Calculated properties

Task: estimate the WC result for V_Mg[0] in Ba1 F1 Mg1 P1 [P4/nmm, tetragonal] (simulation box of 64 atoms).
Answer: calculated widest gap near the Fermi level 1.696 eV and calculated gap between filled and empty levels 0.000 eV

Q: What does DFT-HSE06 give for La3MnInS7 [P63] (remark: not the ground state)?
A: The bulk modulus is 52 GPa.

Q: What does AM05 give for Nb9 Ta1 [P4/mmm, tetragonal]?
A: The density of states within about 0.2 eV of the Fermi level is 1.524 states/eV per atom.

Task: estimate the HSE12+SOC result for Au1 C2 Rb1(110) surface [P4/mmm, tetragonal] (thickness t = 12.6 Å).
Answer: electron affinity 2.4 eV

Task: estimate the HSEsol result for the (110) surface of Pb2SnS3 [Pmmn] (11.7 Å film).
Answer: electron affinity 3.4 eV

Task: estimate the PET-OMat-S (machine-learned potential) result for Nb substituting for Zr in Zr4CoAg [P4/mcc] (1 in 16).
Answer: substitution energy 0.4 eV

Task: estimate the r2SCAN+rVV10 result for Mg1 Ni1 Si1(010) surface [Pnma, orthorhombic] (thickness t = 7.9 Å).
Answer: density of states within about 0.2 eV of the Fermi level 0.416 states/eV per atom

Task: estimate the DFT-PBEsol result for Ni substituting for Co in Mn6CoPt [P4/mmm] (1 in 4) (remark: doubtful).
Answer: substitution energy 0.0 eV

Q: What does rMS-RPBEl give for Ga_Al (next to 11 Al and 1 Ge) in Al8 Ge1 [I4/mmm, tetragonal] (1-in-24 replacement) (remark: doubtful: it includes the strain energy of another functional's geometry)?
A: The substitution energy is 0.0 eV.

Q: What does DFT-PBEsol give for V_F[0] (4-fold site) in B1 F5 Li2 [I4_1/amd, tetragonal] (simulation box of 32 atoms)?
A: The net spin moment of the cell is 1.001 μB and the largest spin moment on one atom is 0.019 μB.

Q: What does DFT-r2SCAN give for Sb_Se (next to 1 Cu and 2 In) in Al1 Cu1 In4 Se8 [P-42m, tetragonal] (1-in-16 replacement) (remark: doubtful)?
A: The net spin moment of the cell is 0.333 μB and the largest spin moment on one atom is 0.093 μB.

Q: What does DFT-PBEsol give for Ag5 Sc1 Y4(110) surface [P4/mmm, tetragonal] (thickness t = 5.0 Å)?
A: The work function is 3.3 eV.

Q: What does DFT-PBEsol give for C4 Hf1 Mo1 Ta2(010) surface [C2/m, monoclinic] (thickness t = 6.3 Å)?
A: The work function is 4.1 eV.

Task: estimate the DFT-r2SCAN result for As_Sn in antiperovskite Co3SnC [Pm-3m, cubic] (1-in-7 replacement).
Answer: lattice constant a 3.818 Å, mean distance from the doped site to its 12 nearest neighbours 2.663 Å and change in volume per atom -0.500 %

Q: What does optPBE-vdW give for Ir4 Ni1 Rh5(110) surface [P4/mmm, tetragonal] (thickness t = 7.6 Å)?
A: The density of states within about 0.2 eV of the Fermi level is 1.784 states/eV per atom and the largest spin moment on one atom is 0.002 μB.

Task: estimate the DFT-HSE06 result for Co1 Ti4 Zr1 [P4/mmm, tetragonal].
Answer: density of states within about 0.2 eV of the Fermi level 0.663 states/eV per atom, spin polarisation near the Fermi level -3.21 % and largest spin moment on one atom 1.524 μB

Task: estimate the BEEF-vdW result for Co1 Cr1 Nb1 V1 [I4/mmm, tetragonal].
Answer: density of states within about 0.4 eV of the Fermi level 0.931 states/eV per atom, spin polarisation near the Fermi level 26.19 %, largest spin moment on one atom 1.022 μB and energy of mixing from V2CrCo and Nb2CrCo in the P4/mmm structure 33.11 meV/atom

Task: estimate the B1WC result for Ga_Al[0] in Al2 Ga1 In1 O6 [R-3, rhombohedral] (simulation box of 40 atoms).
Answer: calculated widest gap near the Fermi level 4.623 eV and calculated gap between filled and empty levels 4.623 eV

Q: What does DFT-r2SCAN give for Al1 Ga1 P2(001) surface [P2_1/m, monoclinic] (thickness t = 12.9 Å)?
A: The surface energy is 0.4 J/m².

Task: estimate the r2SCAN+D3(BJ) result for Sn substituting for Ga in a sheet of RhGaSe3 (1 in 4).
Answer: work function 5.1 eV

Q: What does DFT-r2SCAN give for Ba_Rb in elpasolite Rb2NaCrF6 (1-in-6 replacement)?
A: The net spin moment of the cell is 10 μB and the largest spin moment on one atom is 2.939 μB.

Task: estimate the HISS result for Se_S (site 4 of 6) in a sheet of As1 S6 Sb3 (1-in-18 replacement) (remark: doubtful: it relaxed to a cell whose proportions differ from the given one's by over 8%).
Answer: calculated widest gap near the Fermi level 2.326 eV and calculated gap between filled and empty levels 2.326 eV

Q: What does PBEsol+DMFT give for Zr_Sc in C1 Fe2 P1 Sc1 [Cmcm, orthorhombic] (1-in-6 replacement)?
A: The largest lasting moment of a d shell in the paramagnet is 0.192 μB and the largest instantaneous moment of a d shell is 1.688 μB.

Q: What does GW (G0W0 from HSE06) give for stannite-type copper cadmium tin sulphide (remark: doubtful)?
A: The calculated widest gap near the Fermi level is 0.694 eV.
Measurements on Cu2CdSnS4 (I-42m) find a band gap of 1.39 eV (tetragonal).